TlSe-type In0.5Ga0.5Se, p-type carriers by r2SCAN + spin-orbit coupling (remark: The undoped crystal's own electrons and holes change the coefficient by 10 μV/K or more up to 10²⁰ per cm³ at 300 K, up to 10²⁰ at 600 K and up to 10²⁰ at 900 K, and the second set's often at heavier doping and lower temperature too. Those values hang on the overlap, and on giving electrons and holes the same relaxation time. r2SCAN can close a real gap. HSE06 gives these bands a gap of 0.10 eV) → 300 K Seebeck coefficient when doped to 1e+18 carriers per cubic centimeter 32 μV/K, 300 K Seebeck coefficient when doped to 1e+19 carriers per cubic centimeter 47 μV/K, 300 K Seebeck coefficient when doped to 1e+20 carriers per cubic centimeter 88 μV/K, 300 K Seebeck coefficient when doped to 1e+21 carriers per cubic centimeter 20 μV/K
ZnSiAsP (I212121) by DFT-r2SCAN → r.m.s. amplitude of vibration of arsenic parallel to the a axis at 298 K 0.080 Å, u_rms(As) along b at 298 K 0.081 Å, rms displacement of As along c at 298 K 0.080 Å, r.m.s. amplitude of vibration of phosphorus parallel to the a axis at 298 K 0.080 Å, u_rms(P) along b at 298 K 0.080 Å, rms displacement of P along c at 298 K 0.081 Å
LaRu2P2 (I4/mmm) by DFT-r2SCAN → (1/ρ)(dρ/dT) at 300 K 0.36 % per K, ρ(77 K) 8.0 μΩ·cm, ρ_wire (8 nm, 300 K, best of three axes) 32 μΩ·cm, current-weighted electron mean free path at 300 K 3.3 nm, Drude relaxation time at 300 K 5.9 fs, Wiedemann–Franz estimate of κe at T = 300 K 17 W/mK
Cu2ZnSnS4 (P-42c), electrons by HSE06 + spin-orbit coupling → 300 K Seebeck coefficient when doped to 1e+18 carriers per cubic centimeter -276 μV/K, 300 K Seebeck coefficient when doped to 1e+19 carriers per cubic centimeter -110 μV/K, 300 K Seebeck coefficient when doped to 1e+20 carriers per cubic centimeter -33 μV/K
BaV2O6 (C222), p-type carriers by r2SCAN + spin-orbit coupling → 300 K Seebeck coefficient when doped to 1e+18 carriers per cubic centimeter 662 μV/K, 300 K Seebeck coefficient when doped to 1e+19 carriers per cubic centimeter 464 μV/K, 300 K Seebeck coefficient when doped to 1e+20 carriers per cubic centimeter 266 μV/K, 300 K Seebeck coefficient when doped to 1e+21 carriers per cubic centimeter 77 μV/K
SrMnIrO6 (P312), at a temperature of 600 K by r2SCAN+U → 50% quantile of the κL-weighted phonon frequency distribution 68 cm-1, 90% quantile of the κL-weighted phonon frequency distribution 166 cm-1
Y2NiZn (P2_1/m) by DFT-r2SCAN → free-carrier plasma frequency 3.0 eV, r.m.s. band velocity at the Fermi level 0.29 ×10⁶ m/s, logarithmic moment ωln of the Eliashberg function 11 meV, α²F(ω)/ω-weighted RMS phonon energy 14 meV, EPC constant λ × second moment of the phonon energy ⟨ω²⟩ 100 meV², λ-weighted median phonon energy 12 meV
Ca2B2O5 (P21/c), at 300 K by DFT-r2SCAN → κL along a in a single 100 nm grain 3.7 W/mK, lattice thermal conductivity along the b axis within a single 100 nm grain 2.7 W/mK, κL along c in a single 100 nm grain 2.4 W/mK
Ba2Cd2Sb3 (C2/m), at a temperature of 300 K by r2SCAN+rVV10 → Λ_median of heat-carrying phonons 31 nm, median group velocity of heat-carrying phonons 1.7 km/s, median lifetime of the phonons responsible for heat conduction 17 ps
heterogenite (CoO2H) (R-3m) by r2SCAN+U (remark: has imaginary modes) → ε_inf 5.36, index of refraction (n) 2.32, optical anisotropy Δn 0.214, normal-incidence reflectance below the band gap 0.158, electronic polarisability 4.29 Å³ per formula unit, highest polar longitudinal optical phonon frequency 1856 cm-1
Li2CrVO4 (C2/m), at 300 K by r2SCAN+U → κL along a in a single 100 nm grain 4.2 W/mK, lattice thermal conductivity along the b axis within a single 100 nm grain 11 W/mK, κL along c in a single 100 nm grain 9.0 W/mK
Y2MoO6 (P4_2/mnm) by DFT-r2SCAN → highest polar longitudinal optical phonon frequency 754 cm-1
Ca6ZrS8 (Fm-3m), holes by HSE06 + spin-orbit coupling → 300 K Seebeck coefficient when doped to 1e+18 carriers per cubic centimeter 566 μV/K, 300 K Seebeck coefficient when doped to 1e+19 carriers per cubic centimeter 369 μV/K, 300 K Seebeck coefficient when doped to 1e+20 carriers per cubic centimeter 187 μV/K, 300 K Seebeck coefficient when doped to 1e+21 carriers per cubic centimeter 75 μV/K
Y3C4 (P4/mnc) by DFT-r2SCAN → average vibrational frequency of the yttrium atoms 166 cm-1, average vibrational frequency of the carbon atoms 550 cm-1
YAlO3 (R-3c), conduction electrons by r2SCAN + spin-orbit coupling → maximum PF/τ at 300 K 13 ×10¹⁰ W/(m K² s), maximum PF/τ at 600 K 32 ×10¹⁰ W/(m K² s), maximum PF/τ at 900 K 57 ×10¹⁰ W/(m K² s)
ordered In0.25Al0.75BO3 (R32) by DFT-r2SCAN (remark: signs depend on the cell's orientation) → piezoelectric matrix element e11 (stress-charge form) 0.40 C/m2, piezoelectric matrix element e14 (stress-charge form) -0.11 C/m2